Simulation summary

- Pr3Y2Pt3 intermetallic (space group No. 193): r²SCAN formation energy -0.97 eV per atom
- Ba3OSi (space group No. 62): r2SCAN+rVV10 shear modulus 14 GPa, Young's modulus 37 GPa
- CsLiCuBi intermetallic (space group No. 164): r2SCAN+rVV10 formation energy -0.27 eV per atom
- Lu2ZnSe4 (space group Pnma): r2SCAN+rVV10 formation energy -1.71 eV per atom
- rubidium potassium copper telluride (RbKCu2Te2) (space group No. 164): the study of doping limits (r2SCAN, against HSE06's band edges) p-type doping limit above the valence-band top -1.15 eV, n-type doping limit below the conduction-band bottom 1.00 eV
- Ge2S8Sr9 (space group No. 3): r²SCAN formation energy -2.06 eV per atom
- manganese tin oxide (Mn2SnO6) (space group No. 162): r²SCAN density 5.98 g/cm³, energy above competing phases 3 meV/atom, cohesive energy 4.93 eV/atom
- hexagonal GaO3Y (space group No. 185): DD-r2SCANH with spin-orbit coupling excess of the least direct gap over the band gap by DD-r2SCANH 0.03 eV
- OsSiTe (space group No. 31): r2SCAN+rVV10 volume 18.7 Å³ per atom
- uranium technetium silicide (U2Tc3Si5) (space group No. 128): r²SCAN surface energy of the lowest termination of the easiest face 1.50 J/m², share of Si in the easiest face as seen from above 57 %
- Zr3WRe5 (space group R-3m), (01-12) surface: r²SCAN surface energy 2.99 J/m²
- barium platinum selenide (Ba4PtSe3) (space group No. 221): r2SCAN+rVV10 density 5.81 g/cm³, energy above competing phases 54 meV/atom, cohesive energy 4.85 eV/atom
- Cu2MgGeSe4 (space group I-4), carriers: holes: HSE06 hole mass in HSE06, in the lightest direction 0.79 mₑ, hole mass in HSE06, in the heaviest direction 0.90 mₑ, assured density-of-states mass of the holes in HSE06 1.00 mₑ, complexity factor of the holes in HSE06 1.2, assured complexity factor of the holes in HSE06 1.2, least vertical distance from the holes' band to the next, near its edge, in HSE06 0.02 eV
- GdN4NaSi2 (space group No. 82): HSE06 computed band gap 4.75 eV
- ScCo2 intermetallic (space group No. 227), (100) surface: r²SCAN work function 3.67 eV
- Ca9Ge2S8 (space group P21/m): r²SCAN density 2.86 g/cm³, energy above competing phases 41 meV/atom, cohesive energy 4.76 eV/atom, states at Fermi level 0.01 per eV per atom